We ran DFT-r2SCAN on Y2Cu2Te3S [Cm, #8] and found that its direction-averaged hole mass m_h (harmonic mean) is 0.254 m₀, its VRH shear modulus G is 30.51 GPa, its Young's modulus E in the Hill approximation is 77.87 GPa, its maximum phonon frequency at Γ (simulation cell) is 277.7 cm⁻¹, its energy of mixing ΔE_mix (reference states: YCuS2 and YCuTe2, both in space group P3m1) is 52.28 meV per atom and its Poisson's ratio (Hill) is 0.276.